First-principles data

1. regular Si-O bond near the interface of nitrided SiO2 on 4H-SiC(11-20), 0.7 Å into the amorphous SiO2 from interface 1, total charge 0, reaction: Si-O + HF → Si-F + H-O: HISS (remark: one path at one site in one model; an end point may not be fully relaxed; not checked against measurements) forward barrier 1.18 eV
2. regular Si-O bond near the interface of SiO2 on Si(001), 0.7 Å into the amorphous SiO2 from interface 1, total charge 0, reaction: among the atoms of Si-O + H2, a step that breaks H-H and forms Si-H and O-H: r2SCAN+rVV10 (remark: one path at one site in one model; a more direct path may be much lower; not checked against measurements) forward barrier 2.28 eV, reverse barrier 0.58 eV
3. a Si dangling bond (backed by three Si) near the interface of HfSiO4 on Si(001), 0.5 Å into the Si from interface 2, the lower (001) face of Si against HfSiO4, total charge 0, reaction: Si-H → bare Si + H in a nearby bond: HISS (remark: one path at one site in one model; the same calculation in HSE06 missed its lab check) forward barrier 2.79 eV, reverse barrier 0.70 eV, reaction energy (final less initial state) 2.08 eV
4. O vacancy in the vicinity of the a-InGaZnO4/a-SiO2 interface, 6.3 Å into the amorphous InGaZnO4 from interface 2, total charge +1, reaction: H in the O vacancy → the vacancy + H on a nearby anion: HSE06 (remark: one path at one site in one model; not checked against measurements) forward barrier 1.41 eV, reverse barrier 0.88 eV, reaction energy (final less initial state) 0.54 eV